Simulation summary

When Al at an interstitial site in ordered Mg0.25Zn0.75Se (P-43m, No. 215) (an ordered alloy) is calculated with r2SCAN, the aluminum Bader net charge at a total defect charge of +3 is 2.28 e.
When a top Al atom (originally bonded to 6 F) carrying 1 TMEDA (TMEDA = tetramethylethylenediamine) on α-AlF3(01-12), six-coordinated site (1.92 nm² cell) is calculated with r²SCAN+rVV10, the net Bader charge on the Al atom is 2.64 e, the total Bader charge of the ligands is 0.14 e, the outward shift of the Al atom is -0.02 angstrom, the shortest Al–surface bond length is 1.77 angstrom and the no. of Al-surface bonds left is 5.